Sr2Mn2O4Te in No. 62 | DFT (r2SCAN) | electron effective mass m*: 2.50 m₀
calcite-type InBO3 | DFT (r2SCAN) | electron effective mass m*: 0.45 m₀
BaAgF4 in No. 15 | DFT (r2SCAN) | electron effective mass m*: 20.00 m₀
NiC2O4 in P21/c | r2SCAN+U | electron effective mass m*: 3.20 m₀
Li3Pa2PuSe6 in No. 12 | DFT (r2SCAN) | electron effective mass m*: 2.30 m₀
C10H12N2O5 in No. 4 | r2SCAN+rVV10 | electron effective mass m*: 7.70 m₀
CsGdZnO3 in No. 63 | DFT (r2SCAN) | electron effective mass m*: 0.39 m₀
C16H14CdO7 in No. 2 | r2SCAN+rVV10 | electron effective mass m*: 7.60 m₀
EuHI in No. 129 | r2SCAN+rVV10 | electron effective mass m*: 0.62 m₀
Ba2Zr3O8 in No. 12 | DFT (r2SCAN) | electron effective mass m*: 1.60 m₀
Sr3Mn2HfO9 in No. 164 | r2SCAN+U | electron effective mass m*: 0.77 m₀
Na2Ca3Br6Cl2 in R-3m | r2SCAN+rVV10 | electron effective mass m*: 0.41 m₀
Ba2ThP2N6 in No. 166 | DFT (r2SCAN) | electron effective mass m*: 0.66 m₀
MgCdPo2 in R3m | r2SCAN+rVV10 | electron effective mass m*: 0.06 m₀
AgVO3·H2O in No. 62 | r2SCAN+rVV10 | electron effective mass m*: 9.10 m₀
Cs2LiTlF6 in No. 225 | DFT (r2SCAN) | electron effective mass m*: 0.96 m₀
Sc2(TeO3)3 in No. 14 | DFT (r2SCAN) | electron effective mass m*: 4.10 m₀
Rb3TbSc2Se6 in No. 12 | r2SCAN+rVV10 | electron effective mass m*: 0.66 m₀
CdP2O6 in C2/c | DFT (r2SCAN) | electron effective mass m*: 0.52 m₀
C6H4BrNO2 in No. 14 | r2SCAN+rVV10 | electron effective mass m*: 9.00 m₀
C15H13NO5S in No. 2 | r2SCAN+rVV10 | electron effective mass m*: 8.00 m₀
SrLaAuSe3 in Cmcm | r2SCAN+rVV10 | electron effective mass m*: 0.25 m₀
LiEuO2 in No. 62 | DFT (r2SCAN) | electron effective mass m*: 6.30 m₀
RbCoCrF6 in C2/m | r2SCAN+U | electron effective mass m*: 2.40 m₀
MgBeS2 in No. 122 | DFT (r2SCAN) | electron effective mass m*: 0.42 m₀
BaCa2MoN4 in No. 31 | DFT (r2SCAN) | electron effective mass m*: 1.90 m₀
BaMn2TiSi2O10 in No. 11 | r2SCAN+U | electron effective mass m*: 4.60 m₀
Cr5Al in Cmmm | DFT (r2SCAN) | electron effective mass m*: 0.86 m₀
RbK2Bi in No. 187 | r2SCAN+rVV10 | electron effective mass m*: 0.12 m₀
Bi(BF4)3 in No. 176 | DFT (r2SCAN) | electron effective mass m*: 2.60 m₀
LiNiPdO4 in Imma | r2SCAN+U | electron effective mass m*: 2.80 m₀
NiTeF6 in R-3 | r2SCAN+U | electron effective mass m*: 4.90 m₀